Calculated properties

formula; system; method; remark; result
amorphous InGaZnO4 (cooled at 270 K/ps); Zn atom (bonded to 4 O at 1.90 to 2.17 Å), defect-free, quenched sample 7; r2SCAN with semicore states; "such values missed their lab check; a learned potential made the glass"; QCC C_Q for Zn-67 31.7 MHz
low-density amorphous form of SiO2; one CO molecule, diffusion bottleneck in a single cell, Si10O10 ring, centred 2.86 Å from the closest atom of the pristine glass, closest O···O contact 2.92 Å; r2SCAN+rVV10; the glass is a bond-switching model; "length of the jump through the saddle point 3.9 Å; greatest start-to-end displacement of an atom of the glass matrix in the activated hop 0.1 Å; single-hop migration barrier from the shallower site (coarser settings) 0.02 eV; single-jump Ea from the more stable side (coarser settings) 0.12 eV"